First-principles data

| Compound | Space group | Functional | Remark | Result |
|---|---|---|---|---|
| rhombohedral Ta5CN4 | R-3m, no. 166 | DFT-LDA | doubtful | electronic density of states near the Fermi level (within about 0.2 eV) 0.409 states/eV per atom |
| rhombohedral LiMgSeH | R-3m, no. 166 | HSE06 hybrid DFT | - | me* 0.58 mₑ |
| orthorhombic Zn8SeTe7 | Pmm2, no. 25 | DFT-LDA | - | atomic volume 27 A^3/atom |
| rhombohedral LiRuSe3 | R-3, no. 148 | SevenNet-l3i5 (machine-learned potential) | - | min. optical phonon freq. at Γ (imag. as negative) 51.46 cm^-1 |